Simulation summary

compound, symmetry, functional, formation energy from the elements [eV per atom]
Ca8CoCu7Sn8, P3m1, DFT-r2SCAN, -0.45
ZrVO3(PO4), R-3, DFT-r2SCAN, -2.88